Calculated properties

Compound  Symmetry  System  Functional  Result
Ga2RhMg  No. 14  -  r²SCAN  atomic volume 16 Å³ per atom
Au3Ga2  P4132  -  r²SCAN  magnetic moment 0.0 μB/atom
KTaP2O8  No. 12  (11-2) slab  r²SCAN  VBM depth below vacuum 7.9 eV
CdZn3Sn4N8  P-4m2  -  the RPA on the rivals' mixture (on r2SCAN's orbitals)  energy relative to the competing phase assemblage in the random-phase approximation 66 meV atom⁻¹